Computed values

compound  symmetry  system  theory  E_form [eV/atom]
Au2TaF3  Cm  -  r²SCAN  -1.88
MgInSiN3  P2_1  -  r²SCAN  -0.89
BeAl2Ge2As4  P1  -  r²SCAN+rVV10  -0.36
Sr2MgO2(SO4)  Pca21  -  r²SCAN  -2.57
SrGaO  P2/m  -  r²SCAN  -1.81
Ti2Au5As2  P-1  -  r²SCAN+rVV10  -0.42
FeScGeSe5  P-1  -  r²SCAN+rVV10  -0.80
MgCrP4O12  C2/c  -  r²SCAN+U  -2.51
Lu2MgTaO5N  Pc  -  r²SCANh  -3.15
Mg5Ni2O8  Immm  -  r²SCAN+U  -2.39
Nb6Mn6BeSi4B  P-62m  -  r²SCAN  -0.51
Cd2VO3(PO4)  P2_1  -  r²SCAN  -2.17
LaYH4  P4/mmm  -  r²SCAN  -0.76
TiIr2O7  P2/m  -  r²SCAN+rVV10  -1.57
TeS  P3_221  ISPIN = 1  r²SCAN+rVV10  0.05
Ta2VN4  I-4m2  -  r²SCAN  -1.17
Mn2Co12P7  P-6  -  r²SCAN  -0.51
NaNbVI6  P42/m  -  r²SCAN  -0.82
Au2Ga2SiO4  P1  -  r²SCAN  -1.75
Sn2MoO7  P2_1/c  -  r²SCAN+rVV10  -1.97
Mn2HfSe4  Pbam  -  r²SCAN+rVV10  -1.16
NaCu2Se2  Amm2  -  r²SCAN+rVV10  -0.54
Au4MoTe4  P-3  -  r²SCAN+rVV10  0.03
Y2Pt2Te5  P21/m  -  r²SCAN+rVV10  -1.03
GeIrF8  P2_12_12  -  r²SCAN+rVV10  -2.08
NaGd4H3Br8  Pm  -  r²SCAN  -1.69
AuMoTe4  P2_1  ISPIN = 1  r²SCAN+rVV10  -0.12
OsSb2O7  P2_1/c  -  r²SCAN+rVV10  -1.37
Sc3In2N5  P4/nmm  -  r²SCAN  -1.27
MnFe5  F-43m  -  r²SCAN  0.14
Cs4WS5  P2_1  -  r²SCAN  -1.19
Y5RuRh4H30  C2/m  -  r²SCAN  -0.41